First-principles data

With HSE06, we obtain for the (100) surface of Au8Sb (I4/mmm) (8.9 Å film) (remark: doubtful) a vacuum work function of 4.90 eV.
Calculations on a neutral O interstitial in Ti10CuSb5 (C2) (32-atom cell) with r2SCAN yield a DOS within ~0.4 eV of EF of 0.786 states/eV per atom.
Calculations on Ga6AlInAs6Sb2 (Pm) with GAM yield a 589 nm reflectivity of 42.92 %, a real part of the complex refractive index at 589 nm of 3.953, a k at 589 nm of 1.780, a real part of the complex refractive index at 193 nm of 0.889 and a k at 193 nm of 2.240.
Calculations on Zr2FePtSbAs (Cc) with HSE06 yield an average nearest-neighbor distance around Sb (CN = 10) of 2.901 Å and an average nearest-neighbor distance around As (CN = 10) of 2.863 Å.
Calculations on Ti4SiN2 (Cmcm) with PET-OMAD-S (machine-learned potential) yield a V/N of 11.8 Å^3/atom.
Calculations on Pt2NiCuAl6(11-20) (P3m1) (8.3 Å slab) with HSE03 yield a DOS within ~0.2 eV of EF of 0.308 states/eV per atom.
Calculations on SnZrO3 (R-3) with LDA (remark: doubtful: it includes the strain energy of another functional's geometry) yield a formation energy per atom of -2.82 eV atom⁻¹.
With PBEsol, we obtain for Pd2CuIn(100) (I4/mmm) (8.1 Å slab) a DOS within ~0.2 eV of EF of 0.419 states/eV per atom.
With DD-r2SCANH, we obtain for substitutional Se on the S site (site 2 of 3) in orthorhombic lanthanum disulphide (1/32 substitution) a theoretical largest Eg near the Fermi energy of 1.448 eV and a theoretical energy gap between occupied and unoccupied states of 1.448 eV.
With BEEF-vdW, we obtain for the (110) surface of ScPtCu (I4mm) (9.5 Å film) a DOS within ~0.2 eV of EF of 0.568 states/eV per atom.
Calculations on a neutral vacant Pd site (site 3 of 5) in NbPd14Zn (P4/mmm) (32 atoms per supercell) with HSE06 yield a DOS within ~0.4 eV of EF of 0.626 states/eV per atom.
With HSE03, we obtain for Ba3ScNb2O9 (P-3m1) a DOS within ~0.4 eV of EF of 0.203 states/eV per atom.
Calculations on W substituting for Ru in B2 RuAl (Pm-3m) (1 in 32) with r2SCAN yield a DOS within ~0.4 eV of EF of 0.681 states/eV per atom.
Calculations on substitutional Zr on the Cu site in delafossite copper(I) gallium oxide (R-3m) (doped with 7.69% zirconium) with M06 (remark: doubtful: differences from other cells or methods may come from unequal k-meshes, smearings or other settings) yield a maximum site-projected spin moment of 1.182 μ_B.
With PET-OMAD-S+D3(BJ) (machine-learned potential), we obtain for InAlSe3 (R3m) a bulk modulus B of 47 GPa.
With r2SCAN, we obtain for substitutional Cd on the Ga site in BaCaZn2Ga2 (P-3m1) (1/8 substitution) a substitutional energy of 0.45 eV.
With DD-RSH-CAM, we obtain for MgCd3Hg2Te6 (P1) a theoretical largest Eg near the Fermi energy of 1.181 eV and a theoretical energy gap between occupied and unoccupied states of 1.181 eV.
Calculations on Zr2PtSi2(100) (P4/mbm) (9.5 Å slab) with v2-sregTM yield a vacuum work function of 3.62 eV.
With r2SCAN, we obtain for substitutional Cl on the O site (site 3 of 3) in double perovskite lanthanum zinc titanate (1/24 substitution) a substitutional energy of 4.24 eV.
With TM, we obtain for a neutral vacant C site in Ba2IrAgC (P4/mmm) (30 atoms per supercell) a DOS within ~0.4 eV of EF of 0.562 states/eV per atom.
With LDA, we obtain for a neutral Ti vacancy (14-fold site) in Ti4ZnN2 (Cmcm) (42-atom cell, from the pure elements) (remark: doubtful: it includes the strain energy of another functional's geometry) an E_form of 3.90 eV.
Calculations on substitutional Y on the Sc site in Sc2MnS4 (I41/amd) (1/8 substitution) with N12-SX (remark: not the ground state) yield a theoretical largest Eg near the Fermi energy of 1.603 eV, a theoretical energy gap between occupied and unoccupied states of 1.603 eV, a total spin magnetic moment of the cell of 20 μ_B and a maximum site-projected spin moment of 4.282 μ_B.
With HSE12s, we obtain for Mg9CdAu6 (P1) (middle pair) (remark: doubtful: it includes the strain energy of another functional's geometry) a pair interaction energy (negative = attractive) of 0.065 eV.
Calculations on La3CoAl3Sn2(10-10) (P-62m) (6.4 Å slab) with HSE06 yield a vacuum work function of 3.57 eV.
Calculations on Sc3Pd2Al3Si (P-62m) with PET-MAD-S 1.6 (machine-learned potential) yield a formation energy per atom of -0.76 eV atom⁻¹.
Calculations on BaSr8Ca4 (I4/m) with PBEsol yield a DOS within ~0.4 eV of EF of 1.405 states/eV per atom, a Voigt–Reuss–Hill shear modulus of 6.48 GPa, a VRH Young's modulus of 16.75 GPa, an elastic stiffness constant C11 of 18.12 GPa, an elastic stiffness constant C12 of 10.55 GPa and an elastic stiffness constant C13 of 11.84 GPa.
With rMS-RPBEl, we obtain for VMo4(010) (C2/m) (6.6 Å slab) a vacuum work function of 4.59 eV.
With MACE-MPA-0 (machine-learned potential), we obtain for D019 trinickel aluminide a formation energy per atom of -0.42 eV atom⁻¹. Experimentally, Ni3Al (α', Pm-3m) has a formation enthalpy of -150.8 kJ/mol.
With r2SCAN, we obtain for Ti2C (dititanium carbide) (P-3m1) a V/N of 13.3 Å^3/atom.
Calculations on neutral interstitial Ca in CaH2O2 (P-3m1) (45-atom supercell, referenced to the pure elements) with r2SCAN+D3(BJ) yield an E_form of 2.17 eV.
Calculations on Au2GeSb(100) (Pmmn) (12.5 Å slab) with MGGAC yield a vacuum work function of 4.75 eV.
Calculations on Cd2ZnSSe2(11-20) (P3m1) (4.1 Å slab) with HSE06 yield a theoretical smallest direct gap of 3.052 eV.